Simulation summary

Within r2SCAN meta-GGA, Bi(Pd) (site 2 of 2) in Ba2 Ca1 O6 Pd3 in Fmmm (on 1 of 6 sublattice sites) is found to have a total magnetization of the cell of 1 Bohr magnetons and a maximum spin magnetic moment on a single atom of 0.136 Bohr magnetons.
The (100) surface of N2 Ti1 V2 W1 in Imm2 (film 3.9 angstroms in thickness) was studied in r2SCAN meta-GGA, where its mean density of states in a window of roughly ±0.2 eV centred on E_F equals 0.551 states/eV per atom.
Within DD-RSH-CAM, Cd substituting for In in Sr3InCrO6 in R-3c (1 in 4) (remark: not the ground state; doubtful: the run may have ended in a false, metastable or unconverged electronic or spin state) is found to have a calculated largest energy gap near the Fermi level of 4.098 eV, a calculated E_gap (HOMO-LUMO) of 0.000 eV and a maximum spin magnetic moment on a single atom of 2.662 Bohr magnetons.
Within r2SCAN meta-GGA, Cd2 Hf2 Pt3 in Cm is found to have a lattice constant a of 7.912 Å, a cell parameter along the b axis of 4.572 Å, a lattice constant c of 7.833 Å, a density of 14.52 g cm⁻³, a mean nearest-neighbor separation of 2.746 Å and an average nearest-neighbor distance around Cd (CN = 11) of 2.984 Å.
Within HSE06 hybrid DFT, a neutral V-on-Mn antisite in TiV2Mn in Immm (36-atom cell, from the pure elements) (remark: doubtful: it includes the strain energy of another functional's geometry) is found to have a formation energy of -0.5 eV.
Within MACE-MPA-0 (machine-learned potential), Fe6Ni8AlGa in Cmmm is found to have a volume per atom of 12 A^3/atom.
V(Al) (q = 0) in Al2 Au4 Mn1 in I4/mmm (periodic cell with 28 atoms) was studied in HSE06 hybrid DFT, where its mean density of states in a window of roughly ±0.4 eV centred on E_F equals 0.325 states/eV per atom, its spin polarization around the Fermi energy equals -0.75 % and its maximum spin magnetic moment on a single atom equals 4.332 Bohr magnetons.
The (100) surface of As1 Au1 O4 in I4̄ (film 12.1 angstroms in thickness) was studied in PBEsol+D3(BJ), where its calculated smallest direct gap equals 1.556 eV.
Within HSEsol, the (100) surface of Mo3 Ta3 W2 in Immm (film 8.0 angstroms in thickness) is found to have a mean density of states in a window of roughly ±0.2 eV centred on E_F of 0.638 states/eV per atom.
As4 Cd1 In2 Sn1 in I4̄2m was studied in PET-OMat-S (machine-learned potential), where its B_0 equals 46 GPa.
Within r2SCAN meta-GGA, the (110) surface of Al1 La1 Mg1 Y1 in F4̄3m (film 5.3 angstroms in thickness) is found to have a mean nearest-neighbor separation of 3.172 Å, a slab thickness between the outermost nuclei of 3.517 Å and a min. internuclear distance of 3.100 Å.
Pb(Nb) in Nb1 Ta1 W2 in F4̄3m (on 1 of 8 sublattice sites) was studied in MACE-MPA-0 (machine-learned potential), where its substitutional energy equals 2.6 eV.
Se(P) (4-fold site) in Ba1 Mn4 P4 Y1 in P4/mmm (on 1 of 16 sublattice sites) was studied in r2SCAN+rVV10, where its substitutional energy equals 0.1 eV.
Within r2SCAN+D3(BJ), Ti substituting for V in a sheet of V2CdBr6 (1 in 10) is found to have a total magnetization of the cell of 29 Bohr magnetons and a maximum spin magnetic moment on a single atom of 2.714 Bohr magnetons.
Al8 Co1 La2 in P4/mmm was studied in vdW-DF-cx, where its mean density of states in a window of roughly ±0.4 eV centred on E_F equals 0.360 states/eV per atom.
Within HSE06 hybrid DFT, the (110) surface of Al1 Li1 Mo1 Os1 in F4̄3m (film 8.5 angstroms in thickness) is found to have a work function of 4.0 eV.